{"formula": "tetragonal indium gallium aluminum nitride (InGa₂Al₂N₅)", "sg": "I4mm", "xc": "r2SCAN meta-GGA", "CBM effective mass [mₑ]": 0.56}
{"formula": "trigonal BiSeBr (bismuth selenobromide)", "sg": "P3m1", "case": "two-dimensional (2D) nanosheet, 4 layers", "xc": "r2SCAN+D3(BJ)", "CBM effective mass [mₑ]": 0.29}
{"formula": "monoclinic Cd₂Si₂AsP₃", "sg": "C2", "xc": "r2SCAN+D4", "CBM effective mass [mₑ]": 0.34}
{"formula": "Hf2SSe3", "sg": "P21/m", "case": "sheet, 1 layer", "xc": "TASK", "remark": "doubtful", "CBM effective mass [mₑ]": 0.41}
{"formula": "β-TeI", "sg": "C2/m", "case": "sheet, 2 layers", "xc": "revTPSS", "CBM effective mass [mₑ]": 0.33}
{"formula": "tetragonal PbLi₂GeSe₄", "sg": "I4̄2m", "xc": "WC", "CBM effective mass [mₑ]": 0.34}
{"formula": "rhombohedral Sr₂SeBr₂", "sg": "R3̄m", "xc": "PBEsol+D3(BJ)+SOC", "CBM effective mass [mₑ]": 0.71}
{"formula": "hexagonal Al₃AsSb₂", "sg": "P6₃mc", "xc": "rSCAN", "CBM effective mass [mₑ]": 0.14}
{"formula": "orthorhombic cesium silver niobium sulfide (Cs₂AgNbS₄)", "sg": "Fddd", "xc": "DFT (PBEsol)", "CBM effective mass [mₑ]": 4.15}
{"formula": "monoclinic ordered Al₀.₅Ga₁.₅S₃", "sg": "Cm", "xc": "vdW-DF2", "CBM effective mass [mₑ]": 0.29}
{"formula": "monoclinic Ga₆P₅Sb", "sg": "Cm", "xc": "GLLB-SC", "remark": "doubtful", "CBM effective mass [mₑ]": 0.28}
{"formula": "rhombohedral Al₄InAsSb₄", "sg": "R3m", "xc": "MS1", "CBM effective mass [mₑ]": 0.11}
{"formula": "tetragonal cesium rubidium palladium hydride (CsRbPdH₄)", "sg": "P4̄n2", "xc": "r2SCAN meta-GGA", "CBM effective mass [mₑ]": 1.06}
{"formula": "HgZnS2", "sg": "Pna21", "xc": "DFT (PBEsol)", "CBM effective mass [mₑ]": 0.08}
{"formula": "In3Ga3S2Te4", "sg": "Cm", "xc": "rVV10", "CBM effective mass [mₑ]": 0.25}
{"formula": "MgAl2S4", "sg": "I-42m", "xc": "TM", "remark": "doubtful", "CBM effective mass [mₑ]": 0.43}
{"formula": "rhombohedral SbSeCl", "sg": "R3̄m", "case": "two-dimensional (2D) nanosheet, 2 layers", "xc": "rVV10", "CBM effective mass [mₑ]": 0.18}
{"formula": "trigonal SrZnO₂ (strontium zinc oxide)", "sg": "P3₁21", "xc": "HISS", "CBM effective mass [mₑ]": 0.40}
{"formula": "monoclinic MgLiCl₂Br", "sg": "P2₁/m", "xc": "AM05", "CBM effective mass [mₑ]": 0.37}
{"formula": "trigonal cesium potassium zinc arsenide (CsKZn₂As₂)", "sg": "P3̄m1", "xc": "DFT (PBEsol)", "CBM effective mass [mₑ]": 0.05}
{"formula": "tetragonal HgK₂GeSe₄", "sg": "I4̄2m", "xc": "vdW-DF3-opt1", "CBM effective mass [mₑ]": 0.45}
{"formula": "Hg2Mg4SSe5", "sg": "Cm", "xc": "r2SCAN meta-GGA", "CBM effective mass [mₑ]": 0.19}
{"formula": "tetragonal SnBe₂SiP₄", "sg": "I4̄", "xc": "DFT-LDA", "CBM effective mass [mₑ]": 0.32}
{"formula": "monoclinic ordered MoS₀.₆Se₁.₄", "sg": "Cm", "case": "two-dimensional (2D) nanosheet, 2 layers", "xc": "r2SCAN meta-GGA", "CBM effective mass [mₑ]": 0.50}